Computed values

an extra Ga atom in amorphous AlN, mean over cells' lowest sites by r²SCAN (remark: not checked against measurements; a learned potential made the glass) => transition level above valence band (+3/+1) 0.82 eV
Si2N2O in Cmc21, No. 36, nearest-neighbor F(O)–O(N) pair, charge -2, atom: Si with 1 O at 1.76 Å, 1 F at 1.81 Å, 2 N at 1.94 to 1.97 Å and 2 Si at 2.38 to 2.40 Å, 1.2 Å from the defect by r2SCAN ΔSCF (remark: such values missed their lab check; the frozen core may make Si's shifts 10 to 20% too large) => core-level Si 2p binding-energy shift (relative to the perfect crystal) -2.41 eV, initial-state part of the Si 2p shift (relative to the perfect crystal) -1.78 eV, final-state (screening) part of the Si 2p shift (relative to the perfect crystal) -0.63 eV
the gas-phase dissociative ionization e⁻ + IrCl(NH2) → IrCl + NH2⁺ + 2 e⁻ by B2GP-PLYP-D3(BJ)//ωB97X-D3(BJ) (remark: not checked against measurements; a ground state's spin is unsure; spin-contaminated) => thermochemical threshold energy at 0 K 14.50 eV
an isolated pair of neutral Ge and Lu atoms, lowest electronic state found, relative to the separate atoms by scalar-relativistic Hartree-Fock (remark: not checked against measurements) => interaction energy (1.4 Å apart) 31.96 eV, interaction energy (1.5 Å apart) 21.35 eV, interaction energy (1.6 Å apart) 14.35 eV, interaction energy (1.8 Å apart) 6.452 eV, interaction energy (2 Å apart) 2.735 eV, interaction energy (2.2 Å apart) 0.138 eV
Ta substituting for one Al atom in the top layer of Al/Ni-terminated NiAl(110) by RPBE on rescaled rev-vdW-DF2 geometries (remark: the same calculation in rev-vdW-DF2 missed its lab check on pure metals) => substitution energy (Ta taken from solid Ta, Al returned to solid Al) 1.39 eV, segregation energy (from the like site 4.2 Å deep, negative if this site is favored) 0.11 eV
Cl on O's site in amorphous InGaZnO4 of low density (4.75 g/cm³), at an O site originally bonded to Zn at 2.06 Å, In at 2.07 Å, In at 2.09 Å by HSE (remark: a learned potential made the glass; not checked against measurements; one site in one model) => reaction energy of filling the O vacancy (negative if favourable) (from ½Cl2, charge 0 when empty and +1 when filled, Fermi level at the conduction band minimum) -1.37 eV, reaction energy of filling the O vacancy (negative if favourable) (from ½Cl2, charge +2 when empty and +1 when filled, Fermi level at the conduction band minimum) -2.62 eV
F at an interstitial site in amorphous In-Ga-Zn oxide (In:Ga:Zn = 2:1:3 at. ratio), fluoride site at q = -1, bond lengths F–Zn 2.13 and 2.21 Å, F–In 2.21 Å, EF at the CBM, relative to ½F2 by HSE06 (relaxed in HSE06) (remark: a learned potential made the glass; not checked against measurements; one site in one model) => formation energy (charge -1) -3.18 eV
amorphous In-Ga mixed oxide with a molar In-to-Ga ratio of 3:1, In atom (bonded to 6 O; 3.64 Å from the defect) at interstitial H (charge +1; as a hydroxyl; nearest metals Ga at 2.5 Å, In at 2.7 Å, Ga at 2.9 Å, Ga at 3.2 Å and In at 3.2 Å) by LAK on r2SCAN geometries (remark: such values missed their lab check, which had only other elements; a learned potential made the glass) => quadrupole coupling C_Q of ¹¹⁵In 122 MHz
gaseous Rh(PF3)3⁻, anion of: tris(trifluorophosphine)rhodium by ωB97M-V//ωB97X-D3(BJ) => ground-state spin multiplicity 1
aqueous conversion of [In(C6H4O2)(H2O)4]⁺ (octahedral, singlet, ligand bound by 2 phenolic O) to [In(C6H5O2)(OH)(H2O)4]⁺ (octahedral, singlet, ligand bound by 1 phenolic O, protonated at phenolic O), balanced by liquid water; ligand, in any protonation state: catecholate by ωB97M-V/SMD//B3LYP-D4 with 12 explicit outer waters and a learned potential's vibrations (remark: not checked against measurements; unsure by about 10 kJ/mol) => standard Gibbs energy change at 25 °C 34.0 kJ/mol
Ge-I, nearest-neighbor Sn(Ge)–H(i) pair, total magnetization (μB): 1 for q = 0, 0 for q = -1 by DD-r2SCAN (remark: one charge is never the lowest (negative U); such values missed their lab check) => vertical emission energy if radiative (electron capture at charge 0) 0.38 eV, vertical photoionization energy (electron release from charge -1) 0.57 eV, vertical emission energy if radiative (hole capture at charge -1) 0.14 eV, vertical photoionization energy (hole release from charge 0) 0.33 eV
the gas-phase dissociative ionization e⁻ + SiF(NCO) → Si(NCO) + F⁺ + 2 e⁻ by CCSD(T)//ωB97X-D3(BJ) (remark: not checked against measurements) => thermochemical threshold energy at 0 K 23.68 eV
Pd2Si in P-62m, No. 189, freestanding (0001) thin film (t = 0.55 nm), 3 atomic planes, Pd/Si termination top and bottom, bulk-truncated distance to the next Pd/Si layer 1.75 Å, 300 K, I ∥ [11-20] by PBEsol on rescaled r2SCAN geometries (remark: not checked against measurements) => ballistic conductance per width 5.21 G₀/nm, ballistic conductance per cross-sectional area 0.746 ×10¹⁵ S/m², ratio to the bulk's ballistic conductance per area 2.11, ratio to the bulk's conductivity (at the same constant relaxation time) 1.35
CCHCH2CH(O)CHC* dissociation to CCHCH(O)CH2CC* + H* at the (110) surface of tungsten by harmonic transition-state theory on r2SCAN+rVV10//rev-vdW-DF2 (remark: the same calculation in rev-vdW-DF2 missed its lab check on barriers) => log10 of the forward rate constant in s⁻¹ (200 °C) 9.1, log10 of the forward rate constant in s⁻¹ (300 °C) 9.8, log10 of the forward rate constant in s⁻¹ (400 °C) 10.3, log10 of the backward rate constant in s⁻¹ (300 °C, per site at unit coverages) -1.2
gas-phase reaction Nb(SiH3)Cl4 → NbCl4 + SiH3 by a collision-limit estimate on ωB97M-V//PBE0-D3(BJ) (remark: not checked against measurements) => log10 of an upper bound on the high-pressure rate constant in s⁻¹ (200 °C) 3.3, log10 of an upper bound on the high-pressure rate constant in s⁻¹ (300 °C) 5.9, log10 of an upper bound on the high-pressure rate constant in s⁻¹ (400 °C) 7.6
CH3CH2CH3* dissociation to CH3CH2CH2* + H* at the (0001) surface of ruthenium by rev-vdW-DF2 (remark: this method missed its lab check) => activation barrier from the adsorbed reactant 0.65 eV, energy of the transition state relative to the gas-phase reactant 0.24 eV
2H-MoS2 (P63/mmc) with As on 1% of the S sites (3.7×10²⁰ cm⁻³), bulk layered crystal, periodic array of neutral dopants, at the undoped r2SCAN+rVV10 lattice, no spin-orbit coupling by LAK on r2SCAN+rVV10 geometries (remark: the same calculation in HSE06 missed its lab check) => optical effective mass along c (undoped host with as many holes in rigid bands) 0.886 m_e, optical effective mass perpendicular to c (undoped host with as many holes in rigid bands) 0.736 m_e
Cu in Fm-3m, No. 225, (111) cleavage through a layer of interstitial O, oxygen sheet concentration 4.52/nm², equivalent to 1 in every 4 primitive planar cells, neutral supercell, split at an interlayer distance of 2.06 Å by r²SCAN (remark: not checked against measurements) => change in the rigid work of separation per O atom (from the pure crystal's) -1.39 eV, peak traction (in rigid separation) 15.6 GPa, relative change in the peak traction (from the pure crystal's) -29.8 %
palladium impurity diffusion along the Σ7 [-111](321) STGB of FCC gold by RPBE (remark: the same calculation in r2SCAN missed its lab check) => migration barrier of the pair of substitutional Pd and a vacancy on Au sites (along [-111]) 0.57 eV, migration barrier of the Pd interstitial or interstitialcy (along [1-45]) 0.56 eV
I adatom on a freestanding 2H-WS2 monolayer by rev-vdW-DF2 (remark: not checked against measurements) => formation energy when neutral (from solid I) 0.90 eV
CH3C(CH2)OH/RuAl(100) (Al-terminated) by r2SCAN+rVV10//rev-vdW-DF2 (remark: the same calculation in rev-vdW-DF2 missed its lab check) => adsorption energy (negative if bound) -1.28 eV, formation energy (against CH4(g), H2O(g) and H2(g)) 2.45 eV
reaction Rh(C2H4)2(acac)* → Rh(CH3C(O)CHC(CH2)O)(C2H4)2* + H* on Rh(111), acac: acetylacetonate by optB88-vdW//rev-vdW-DF2 (remark: this method puts whole depositions too far uphill) => reaction energy (each species adsorbed separately) -0.22 eV
zinc-blende InP, In(i), charge +2, spin 1/2, about Td symmetry, nucleus: In with 4 P at 2.54 to 2.64 Å, 5.26 Å from the atom with the most spin, mean of 4 alike by r2SCAN on HSE06 geometries => net spin on the atom (in its Voronoi cell) 0.056 electrons
reactant complex of the gas-phase reaction Hf(N(CH3)2)3Cp + Si(OH)(NH2)3 → Hf(OSi(NH2)3)(N(CH3)2)3 + CpH, singlet; second reactant: a molecular model of a silanol on nitride; surface modeled: silicon nitride by PBE0-D3(BJ)//ωB97X-D3(BJ) (remark: not checked against measurements) => enthalpy at 298 K relative to the separated reactants -37.0 kJ/mol